Computed values

Calculations on the band of the C-H stretch of CH3 bonded to N (the 2nd highest in wavenumber of 6 such; 2 modes per cell) at the reacting site after the step Hf(NMe2)4 → Hf(NMe2)3* + NMe2* on bare AlN(10-10) (0.9 nm² cell) with r²SCAN+rVV10 (remark: not checked against measurements; the product may have lower forms) yield an IIR per cell (E ⊥ surface) of 0.2 km/mol.
Calculations on H–I bond scission in HI* to give H* and I* on Si-terminated tetragonal WSi2(112) in the presence of 4.8 preadsorbed Cl per nm² (1.24 nm² cell) with harmonic transition-state theory on r²SCAN+rVV10//rev-vdW-DF2 (remark: the same calculation in rev-vdW-DF2 missed its lab check on clean surfaces' barriers) yield a base-10 logarithm of the forward reaction rate constant in s⁻¹ at 200 °C of 9.1, a base-10 logarithm of the forward reaction rate constant in s⁻¹ at 300 °C of 9.6 and a base-10 logarithm of the forward reaction rate constant in s⁻¹ at 400 °C of 10.0.
Calculations on ZnSe in F-43m (in tension along [110], other stresses relaxed) with DFT (r2SCAN) yield a lateral strain normal to both the tensile axis and [001] at 30% elongation of 1.2 %, a lateral strain normal to both the tensile axis and [001] at 32.5% elongation of 0.9 % and a lateral strain normal to both the tensile axis and [001] at 35% elongation of 0.4 %.
Calculations on an O atom (bonded to 3 Zn; 3.06 Å from the defect) at an O vacancy (charge +2; the missing O was bonded to 1 In and 3 Zn; nearest metals Zn at 2.0 Å, Zn at 2.0 Å, In at 2.4 Å, Zn at 2.5 Å and Zn at 2.9 Å) in amorphous oxide with a metal composition of In:Ga:Zn = 1:3:6 with DFT (r2SCAN) (remark: such values missed their lab check; a learned potential made the glass) yield a ¹⁷O C_Q of 3.57 MHz and a η (EFG) of 0.39.
With ωB97M-V/SMD//B3LYP-D4, we obtain for OH⁻ attack on the Si–N bond of Si(SiH3)2(NH2)–NHSiH3 (SiRN cluster model) in water (3 further explicit waters, etchant at 1 mol/L, associative path) (remark: this method missed its lab check) a Gibbs free energy of the reactant complex relative to the separated reactants at 25 °C of 27.4 kJ/mol, a Gibbs free energy of the first transition state (Si-O bond formation) relative to the separated reactants at 25 °C of 42.9 kJ/mol, a G_rel of the 1st intermediate (adduct, T = 25 °C, referenced to separated reactants) of 14.8 kJ/mol, a free energy of the hydrogen-transfer transition state TS2 with respect to the isolated reactants at 25 °C of 37.0 kJ/mol, a Gibbs free energy of the second intermediate (adduct) relative to the separated reactants at 25 °C of 12.8 kJ/mol and a ΔG‡ for Si-O bond formation via TS3 measured from the separated reactants at 25 °C of 54.0 kJ/mol.
With hybrid DFT (HSE06), we obtain for S on O's site next to S on O's site in monoclinic HfO2 in P21/c (charge +1, spin 1/2, on the O site with 3 Hf at a mean 2.08 Å and the O site with 3 Hf at a mean 2.08 Å, about C1 symmetry) (remark: this charge is never the stable one) a N↑ − N↓ summed over all Hf atoms of 0.09 electrons, a N↑ − N↓ summed over all O atoms of 0.15 electrons and a N↑ − N↓ summed over all S atoms of 0.77 electrons.
With rev-vdW-DF2, we obtain for the reaction BHOC(CH3)(CHC(CH3)(O))* → BOC(CH3)(CHC(CH3)(O))* + H* on Mo(111) (remark: not checked against measurements) a reaction energy for separately adsorbed reactants and products of -0.06 eV.
With LAK on r²SCAN geometries, we obtain for the 36 Ga atoms in amorphous ternary oxide containing gallium and zinc in a mole ratio of 1 to 1 (defect-free, quenched sample 4) (remark: such values missed their lab check; a learned potential made the glass) an average absolute nuclear quadrupole coupling constant C_Q of ⁷¹Ga across all sites of 15.9 MHz, a mean abs(C_Q) of ⁷¹Ga (28 sites, Ga–O CN = 4) of 16.2 MHz and a mean abs(C_Q) of ⁷¹Ga (8 sites, Ga–O CN = 5) of 14.6 MHz.
Calculations on the band of the scissor of GeH2 bonded to Ge (mixed with the scissor of GeH2 bonded to two Ge; one mode per cell) at the reacting site after the step Ge2H6(g) → Ge2H5* + H* (at the two atoms of one dimer (bare Si and bare Ge)) on clean Si(001)-(2×1) surface (2.4 nm² cell) with r²SCAN+rVV10 (remark: the product may have lower forms) yield a ν̃_harm of 831 cm⁻¹ and a harmonic frequency with H replaced by D of 592 cm⁻¹.
Calculations on Cl on O's site next to interstitial O in monoclinic ZrO2 in P21/c (charge -2, spin 1/2, on the O site with 3 Zr at a mean 2.09 Å, about C1 symmetry, nucleus: Zr with 6 O at 2.11 to 2.28 Å and 1 Cl at 2.48 Å, with the most spin) with DD-PBE0 on HSE06 geometries (remark: not checked against measurements) yield a quadrupolar coupling constant of ⁹¹Zr of -27.4 MHz.
With DFT (r2SCAN), we obtain for an O atom (bonded to 4 In; 3.90 Å from the defect) at interstitial H (charge +1; as a hydroxyl; nearest metals In at 2.5 Å, In at 2.6 Å, Ga at 2.6 Å, In at 3.0 Å and In at 3.3 Å) in amorphous ternary oxide containing indium and gallium in a mole ratio of 2 to 1 (remark: such values missed their lab check; a learned potential made the glass) a ¹⁷O C_Q of 2.05 MHz and a η (EFG) of 0.24.
Calculations on thermal ALD of Pt on Pt(111) from Pt(CH3)2(cod), then CH3CH2OH (doses: 10 Pa for 2 s then 100 Pa for 10 s, with 5 s purges, cod: 1,5-cyclooctadiene) with a mean-field microkinetic model on optB88-vdW//rev-vdW-DF2 (worse than guessing on published processes) (remark: this model missed its lab check; the precursor already loosens a ligand as it lands; the model has no sink for the precursor's carbon, so any that stays limits growth; no growth of Pt, with solid C favoured; that may be false, as this functional puts deposition too far uphill) yield a net Pt growth per cycle at 100 °C of 0.00 atoms/nm², a net Pt growth per cycle at 200 °C of 0.00 atoms/nm², a net Pt growth per cycle at 300 °C of 0.00 atoms/nm² and a net Pt growth per cycle at 400 °C of 0.0082 atoms/nm².
With LAK on r²SCAN geometries, we obtain for an O atom (bonded to 2 Ga and 1 Zn at 1.83 to 1.95 Å) (the higher in coupling of 2 such) in amorphous ternary oxide containing gallium and zinc in a mole ratio of 2 to 1 (defect-free, quenched sample 5) (remark: such values missed their lab check; a learned potential made the glass) a ¹⁷O C_Q of 5.07 MHz.
With LAK on r²SCAN geometries, we obtain for an O atom (bonded to 2 In and 2 Zn; 3.72 Å from the defect) at an O vacancy (charge +2; the missing O was bonded to 2 In and 1 Ga; nearest metals Ga at 1.8 Å, In at 2.4 Å, In at 2.6 Å, Zn at 3.2 Å and In at 3.5 Å) in amorphous oxide with a metal composition of In:Ga:Zn = 5:1:6 (remark: such values missed their lab check; a learned potential made the glass) a ¹⁷O C_Q of 4.30 MHz.
With optB88-vdW//rev-vdW-DF2, we obtain for the reaction Ru(dmpd)2* → Ru(dmpd)* + dmpd* on Ru(0001) precovered with 5.0 O per nm² (1.59 nm² cell, dmpd: 2,4-dimethylpentadienyl) (remark: the same calculation in rev-vdW-DF2 missed its lab check on clean surfaces' barriers; any barrier to entering the layer is left out; DFT didn't follow the whole path) a transition-state energy referenced to the vapor-phase reactant of -0.66 eV.
Calculations on the reaction Zr* + F* + Si(CH3)3(OCH3)(g) → Zr(OCH3)* + SiF(CH3)3(g) at a top Zr atom (originally bonded to 6 F; already out on the surface, 6.4 Å from its lattice site) on F-terminated m-ZrO2(-111) (18.0 F nm⁻²) (in a rebuilt form of the surface, 1.33 nm² cell) with rev-vdW-DF2//r²SCAN+rVV10 (remark: not checked against measurements; includes a rearrangement of the surface; the surface has many rebuilt forms, and lower ones may exist; the surface is metastable, as it has a lower form) yield a reaction energy of ligand uptake of -0.04 eV.
Calculations on Be-doped antipolar orthorhombic Pbca ZrO2 with 3.12% Be on the cation sites and 1.56% charge-compensating O vacancies on the O sites (clamped to the polar phase's (111) plane at -2% biaxial strain, in its own lowest orientation, one quasi-random Zr31BeO63 cell) with HSE06 on r²SCAN+rVV10 geometries (remark: not checked against measurements) yield a calculated E_gap (counting any defect levels) of 5.31 eV.
With r²SCAN+rVV10//rev-vdW-DF2, we obtain for Al(EtCp)(CH3)2 adsorbed on Al/Ru-terminated RuAl(110) (remark: the same calculation in rev-vdW-DF2 missed its lab check on binding energies; an adsorbate's ring lies on the surface, and has nearly left its metal; the slab's lower magnetic state isn't used) a G_ads (harmonic), 10 Pa, 200 °C of -1.91 eV, a G_ads (harmonic), 10 Pa, 300 °C of -1.56 eV and a G_ads (harmonic), 10 Pa, 400 °C of -1.21 eV.
Calculations on CHCCCHCCO* → CHCCCHC* + CO* on Ir(100) with RPBE//rev-vdW-DF2 (remark: not checked against measurements) yield a reaction energy for separately adsorbed reactants and products of -0.51 eV.
With r²SCAN+rVV10, we obtain for the band of the Si-O stretch of OH bonded to Si (mixed with the motion of the slab's own bonds; the higher in wavenumber of 2 such; 2 modes per cell) at the reacting site after the step O-SiMe3* + HfCl4 → O-HfCl3* + SiMe3Cl (earlier: SiMe3(NMe2) binds at O-H and loses NMe2 as HNMe2) on (101)-oriented alpha-cristobalite SiO2 with 4.9 Q3 Si-OH surface sites per nm² (1.6 nm² cell) (remark: the product may have lower forms) a mean length of the bonds involved in the stretch of 1.615 angstrom, a Cartesian IFC between the bonded atoms in the bond direction of 28.7 eV/Å² and a portion of the band attributable to the stated motion of 69 %.
With PBEsol ΔSCF on r²SCAN+rVV10 geometries, we obtain for a surface O atom (bonded to H and Ga, and to Zn of the adsorbate; donating an H bond to O; level with the adsorbate-free surface's top heavy atom; one of 3 alike) beside the adsorbed product of the step O-H* + ZnEt2 → O-ZnEt* + C2H6 on GaN(0001), with OH on three in four of the top Ga atoms and H2O on the rest (coverage 0.95 per nm²) (remark: its lab check passed, but had no case like this; the slab has an unscreened polarization field; the surface is metastable, as it has a lower form; the slab's own field lowers the top's lines by roughly 0.2 eV against the substrate's; the product may have lower forms) an O 1s BE (vs. E_vac of the adsorbate-free surface, one-point calibration to experiment) of 536.25 eV.
Calculations on gas-phase electron-attachment dissociation of SnF[N(SiMe3)2] into SnF + [N(SiMe3)2]⁻ (hmds: bis(trimethylsilyl)amido) with PBE0-D3(BJ)//ωB97X-D3(BJ) (remark: not checked against measurements) yield an Eth (thermochemical, 0 K) of 1.04 eV.
Calculations on Ba on Zn's site in MgZn3Se4 in P-43m (an ordered alloy) with DD-RSH-CAM (remark: a further charge may be stable) yield a highest stable charge state of 1 e and a lower end of the stable charge-state range of 0.00 e.
Calculations on substitutional niobium on an tungsten site in a-W36Si14N50 (mean over sites) with RPBE on r²SCAN geometries (remark: not checked against measurements; a learned potential made the glass; sites were chosen for an easy hop of the host's atom) yield a binding energy with an adjacent tungsten vacancy, positive when binding is favorable of 0.12 eV, a jump barrier into an adjacent tungsten vacancy of 1.10 eV and a vacancy-mechanism activation energy referenced to W self-diffusion, ΔEm − Eb with Eb positive for attraction of -0.43 eV.
Calculations on an ordered monolayer of the aminosilane C10H12F5NSi (O-H* + R-SiMe2(NMe2) → O-SiMe2R* + HNMe2, R = pentafluorophenyl) on 4H-SiC(0001) slab whose top Si atoms each carry one OH with rev-vdW-DF2 (remark: not checked against measurements; on the hexagonally stacked one of this polytype's two terraces; a small difference, which magnifies errors) yield an incremental reaction energy per added molecule (2.04 → 2.44 nm⁻², negative if exothermic) of 2.7 eV and an incremental reaction energy per added molecule (2.44 → 3.05 nm⁻², negative if exothermic) of 1.1 eV.
With PBEsol on r²SCAN geometries, we obtain for diffusion of interstitial Na in tetragonal Ta4N3 in No. 139 (vacancy-ordered rock-salt structure) (remark: not checked against measurements) a migration barrier within the (001) plane of 2.58 eV, a migration barrier in all three dimensions of 3.02 eV and a solution energy at the highest saddle point, relative to bulk Na of 11.25 eV.
Calculations on C-site vanadium in orthorhombic Si2CN4 (silicon carbodiimide nitride) in No. 41 with hybrid DFT (HSE06) (remark: less sure for a partly filled d or f shell; the host's gap may be too narrow; this method missed its lab check) yield a donor level (0/1+) above Ev of 2.21 eV and a donor level (0/1+) below Ec of 3.58 eV.
With hybrid DFT (HSE06), we obtain for the point defect Tc_Al in sapphire (alumina) (net spin 2 μB at charge +2 and 3 μB at charge +1) (remark: such values missed their lab check) a lattice relaxation energy in charge state +2, starting from the relaxed structure of charge state +1 of 1.05 eV, a Huang–Rhys factor S for relaxation in charge state +2 from the geometry of charge state +1 of 13, an effective phonon energy at charge +2, +2/+1 configuration coordinate of 72 meV, a lattice relaxation energy in charge state +1, starting from the relaxed structure of charge state +2 of 1.18 eV, a Huang–Rhys factor S for relaxation in charge state +1 from the geometry of charge state +2 of 14 and an effective phonon energy at charge +1, +2/+1 configuration coordinate of 76 meV.
Calculations on V_Si near the SiO2/Si0.5Ge0.5(001) interface (Si0.5Ge0.5 strain-relaxed) (0.8 Å into the Si0.5Ge0.5 from interface 2, at a site bonded to 1 Ge + 2 O + 1 Si) with HISS (remark: one site in one model; shallow levels aren't counted; the defect moves or rebonds away from this site; includes a wider rearrangement of the stack) yield an equilibrium charge state with EF = E_VBM of Si0.5Ge0.5 of 1 e and a stable charge state at the CBM of Si0.5Ge0.5 of -2 e.
Calculations on an extra Sn atom in amorphous Ru80P20 (relaxed from the largest voids, mean over sites) with DFT (r2SCAN) (remark: this method missed its lab check; a learned potential made the glass; single hops understate the barrier to diffusion) yield an activation energy of the lowest-barrier elementary jump of 1.84 eV.
Calculations on SiHCl2 on Ni/Si-terminated NiSi(111) with 0.6 iPr-dad nm⁻² preadsorbed (1.54 nm² cell, iPr-dad: 1,4-diisopropyl-1,4-diazabutadiene) with rev-vdW-DF2 (remark: this method missed its lab check on clean surfaces; the clean surface's cell may differ in width) yield a change in adsorption energy relative to the clean surface (positive = weaker binding) of -0.16 eV.
With rev-vdW-DF2, we obtain for an ordered monolayer of the alcohol C8H18O (R-OH → RO* + H*, R = octyl, H* on a surface anion) on uncoated hexagonal La2O3 (0001) (remark: not checked against measurements; a small difference, which magnifies errors; at one density or more, includes a rearrangement of the surface) an incremental reaction energy per added molecule (2.99 → 3.74 nm⁻², negative if exothermic) of -2.1 eV and an incremental reaction energy per added molecule (3.74 → 4.99 nm⁻², negative if exothermic) of -1.3 eV.